Simulation summary

Formula; Space group; Case; Theory; Result
MnFeB; C2/m, #12; -; r2SCAN meta-GGA; formation energy of the most stable exchange antisite pair 0.29 eV
LaTa3O9; P21/m, #11; -; HSE06 hybrid DFT; total magnetic moment per atom 0.00 Bohr magnetons per atom
TiS3; P21/m; scheme: MBD-FI, parts: layers; HSE06+MBD-FI (on r²SCAN+rVV10's structures); E_exf (HSE06+MBD-FI) 17.3 meV/Å²
La3LuSe6; Pnnm, #58; -; r2SCAN meta-GGA; total magnetic moment per atom 0.00 Bohr magnetons per atom
HfTaN; P3m1, #156; -; r2SCAN meta-GGA; "G 137 GPa; Young's modulus E 346 GPa"
SmFeCo; Imma, #74; -; r2SCAN meta-GGA; cell volume per atom 16.6 A^3/atom
LaPd2Ga3; P6/mmm, #191; -; r2SCAN meta-GGA; "density 8.46 g/cm^3; energy relative to the most stable decomposition products 20 meV per atom; cohesive energy (E_coh) 4.24 eV atom⁻¹; Fermi-level density of states 0.38 per eV per atom"
CsNa2AuS2; Pnnm, #58; Pr_Na center; the study of a defect in HSE06 (with r²SCAN+rVV10's lattice and size correction); "donor ionisation energy E_C − E_D calculated with HSE06 0.61 eV; deepest defect energy level above the VBM or below the CBM, whichever is closer (DFT-HSE06) 1.05 eV"